Simulation summary

cubic Ru₁₆GaSi₁₅ (Fm3̄m, #225); DFT-r2SCAN; shear modulus: 106 GPa; modulus of elasticity: 282 GPa
orthorhombic ZnSiAsP (I2₁2₁2₁, #24); DFT-HSE06; theoretical E_g (direct): 1.86 eV
CeHf3O8 (P1); derived from HSE06, and from the study of self-trapping (r2SCAN, with the carrier's self-interaction removed), with any spin-orbit correction; theoretical band gap (including any spin-orbit correction) minus the self-trapped hole level depth: 2.06 eV
B31 RhGe; DFT (LDA); shear modulus: 67 GPa; modulus of elasticity: 180 GPa
rhombohedral Ge₄Sb₂Te₇; DFT-HSE06; theoretical E_g (direct): 0.59 eV; theoretical band gap including spin-orbit coupling: 0.32 eV
tetragonal CuZn₂GaTe₄ (I4̄2m, #121), (001) surface, slab: large; the study of adsorption in HSE06 (starting from r2SCAN's structures); ΔE_ads(CO) at the HSE06 level: -0.07 eV
orthorhombic TlF₃ (Immm, #71), (110) surface; DFT-r2SCAN; IP: 9.69 eV
YNiP (P63/mmc), (0001) surface, no spin; DFT-r2SCAN; surface formation energy: 1.95 J/m2